Computed values

| compound | symmetry | system | functional | remark | result |
|---|---|---|---|---|---|
| CsGdCdSe3 | Cmcm, No. 63 | - | r2SCAN+rVV10 | - | number of electrons in occupied 5p states per Cs atom 6.0; normalized first moment of the occupied Cs 5p projected density of states about the VBM -7.84 eV; number of electrons in occupied 5d states per Gd atom 1.8; number of electrons in occupied 4f states per Gd atom 7.1; normalized first moment of the occupied Gd 4f projected density of states about the VBM -4.45 eV; number of electrons in occupied 4d states per Cd atom 10 |
| FrEuO2 | P6_3/mmc, No. 194 | - | r²SCAN | - | m(Eu) 6.04 μB; m(O) -0.11 μB |
| Sr2EuCu2NbO8 | I4/mcm, No. 140 | - | r2SCAN+U | - | Cu quadrupolar coupling magnitude 64.0 MHz; frequency of the uppermost Cu NQR line 32.0 MHz; principal component of the electric field gradient at the niobium site -10.4 ×10²¹ V/m²; electric field gradient asymmetry η at the niobium nucleus 0.00; Nb quadrupolar coupling magnitude 80.3 MHz; frequency of the uppermost Nb NQR line 13.4 MHz |
| PtAgBi6 | R-3, No. 148 | - | r2SCAN+rVV10 | - | average interband ε₂ between 800 and 2500 nm 79 |
| KYb(C2O4)2·4H2O | C2/c, No. 15 | - | r2SCAN+rVV10 | - | H–O nearest-neighbor distance 0.97 Å; C–O nearest-neighbor distance 1.25 Å; Yb–O nearest-neighbor distance 2.30 Å; K–O nearest-neighbor distance 2.75 Å |
| Gd4Hf3O12 | P-1, No. 2 | - | r²SCAN | - | maximum spin moment within an atomic sphere 6.84 μB |
| RuBr2Cl2 | Cmmm, No. 65 | - | r2SCAN+rVV10 shifted to the HSE06 gap | - | calculated absorption onset relative to the band gap 0.23 eV; energy at which direct absorption first reaches 10 per micrometre 2.49 eV; 589 nm absorption coefficient due to k-conserving transitions 2.1 per μm; maximum theoretical PV efficiency for a 0.5-micrometer-thick absorber (direct absorption only) 18.4 % |
| MnVF5 | Immm, No. 71 | - | r2SCAN+U | - | formation energy from the elements -3.05 eV/atom |
| BaNi2Al3 | Cmcm, No. 63 | - | r²SCAN | - | principal component of the electric field gradient at the barium site -14.5 ×10²¹ V/m²; electric field gradient asymmetry η at the barium nucleus 0.54; Ba quadrupolar coupling magnitude 82.7 MHz; frequency of the uppermost Ba NQR line 43.3 MHz; principal component of the electric field gradient at the nickel site -2.05 ×10²¹ V/m²; electric field gradient asymmetry η at the nickel nucleus 0.67 |
| neodymium antimonide | P4/mmm, No. 123 | - | r2SCAN+rVV10 | - | principal component of the electric field gradient at the antimony site 27.8 ×10²¹ V/m²; electric field gradient asymmetry η at the antimony nucleus 0.00; Sb quadrupolar coupling magnitude 365 MHz; frequency of the uppermost Sb NQR line 109 MHz |
| C18H30CdN4O6S2 | P-1, No. 2 | - | r2SCAN+rVV10 | - | rigidity modulus 7.1 GPa; E-modulus 18.7 GPa; Poisson's ratio ν 0.31; crystal density 1.77 g/cm³; bulk modulus B 14.2 GPa; Ranganathan–Ostoja-Starzewski anisotropy index 2.4 |
| Ti2Nb6Sn | C2/m, No. 12 | Mössbauer signal from 119Sn nuclei | r²SCAN | - | Sn Mössbauer isomer shift with respect to CaSnO3 or SnO2 1.47 mm/s; nuclear quadrupole splitting of Sn -0.24 mm/s; principal component of the electric field gradient at the tin site 2.71 ×10²¹ V/m²; electric field gradient asymmetry η at the tin nucleus 0.54 |
| Sc5PdCu4 | P4/mmm, No. 123 | - | r²SCAN | - | Sc–Cu nearest-neighbor distance 2.80 Å; Sc–Pd nearest-neighbor distance 2.84 Å |
| Sc3Ag2Sn4 | C2/m, No. 12 | - | r²SCAN | - | plasma energy ħω_p 3.29 eV; root-mean-square Fermi velocity 4.71 ×10⁵ m/s; interconnect figure of merit ρλ 23.5 ×10⁻¹⁶ Ω m²; min. plasma freq. 1.92 eV; highest plasma frequency ωp in any direction 4.07 eV; best-axis ρλ 16.2 ×10⁻¹⁶ Ω m² |
| BiPaSe4 | P2/m, No. 10 | - | r²SCAN | - | bandgap (r2SCAN, SOC not included) 1.45 eV |
| Sr3RhAmO6 | R-3c, No. 167 | - | r²SCAN | - | net magnetic moment μ 0.00 μ_B/atom |
| Sc3Ru2PdSn3 | P-62m, No. 189 | - | r²SCAN | metallic, and in good metals electrons carry most of the heat | bulk-to-shear modulus ratio 2.46; longitudinal sound velocity vL 5.00 km s⁻¹; transverse sound velocity 2.57 km s⁻¹; average sound velocity 2.87 km s⁻¹; TD 322 K; lower limit of lattice thermal conductivity 0.80 W/m-K |
| KCd(CO3)2 | C2/c, No. 15 | - | HSE | - | calculated single-spin-channel band gap 6.28 eV |
| Sr3MgRh3 | Cmcm, No. 63 | - | r²SCAN | - | shortest Rh–Rh distance 2.61 Å; Mg–Rh nearest-neighbor distance 2.66 Å; Sr–Rh nearest-neighbor distance 3.04 Å |
| SmZrF7 | P2_1, No. 4 | - | GW (G0W0 from r2SCAN) | 4f levels left out | calculated direct band gap 11.03 eV; Z(VBM) 0.79; renormalisation factor Z at the conduction-band minimum 0.85 |
| thallium dodecahydro-closo-dodecaborate | Fm-3, No. 202 | - | r2SCAN shifted to the HSE06 gap + spin-orbit coupling | - | energy at which direct absorption first reaches 10 per micrometre 5.16 eV; 589 nm absorption coefficient due to k-conserving transitions 0.00 per μm; maximum theoretical PV efficiency for a 0.5-micrometer-thick absorber (direct absorption only) 0.0 % |
| CsCeSeF2 | Cmcm, No. 63 | - | r2SCAN+rVV10 | - | plasma energy ħω_p 0.53 eV; root-mean-square Fermi velocity 1.29 ×10⁵ m/s; interconnect figure of merit ρλ 410 ×10⁻¹⁶ Ω m²; min. plasma freq. 0.01 eV; highest plasma frequency ωp in any direction 0.67 eV; best-axis ρλ 265 ×10⁻¹⁶ Ω m² |
| Sr3CaN2Cl2 | Cm, No. 8 | - | r²SCAN | - | formation energy from the elements -1.70 eV/atom |
| RbBaAlF6 | P-31c, No. 163 | - | r²SCAN | - | hole eff. mass (ab plane) 7.3 m₀; hole effective mass along c 2.7 m₀ |